## the reaction Ru(cymene)(tmm)(g) + 19 O2(g) → Ru(s) + 14 CO2(g) + 10 H2O(g), cymene: p-cymene, tmm: trimethylenemethane
optB88-vdW//rev-vdW-DF2 results
remark: this method missed its lab check, putting depositions too far uphill
ΔE$_{rxn}$ (electronic): -78.74 eV
free energy change of the reaction at 200 °C, 1 bar of each gas: -80.68 eV
free energy change of the reaction at 300 °C, 1 bar of each gas: -81.18 eV
free energy change of the reaction at 400 °C, 1 bar of each gas: -81.68 eV

## reaction Mo((CH3)3CN)2Cl2(g) + 1/2 O2(g) → Mo(s) + 2 CH3C(CH3)NH(g) + 1/2 C2H4(g) + CO(g) + 2 HCl(g)
optB88-vdW//rev-vdW-DF2 results
remark: this method missed its lab check, putting depositions too far uphill
ΔE$_{rxn}$ (electronic): 2.59 eV
free energy change of the reaction at 200 °C, 1 bar of each gas: -0.78 eV
free energy change of the reaction at 300 °C, 1 bar of each gas: -1.40 eV
free energy change of the reaction at 400 °C, 1 bar of each gas: -2.02 eV